[r²SCAN] Ba8Sr2Ca in C2/m: second-order elastic constant C11 = 22.2 GPa, second-order elastic constant C12 = 1.7 GPa, second-order elastic constant C13 = 4.0 GPa, second-order elastic constant C22 = 21.3 GPa, second-order elastic constant C23 = 6.3 GPa, second-order elastic constant C33 = 17.2 GPa
[r²SCAN] GeSe₅Y₆ in C2/m, #12: second-order elastic constant C46 = 24.0 GPa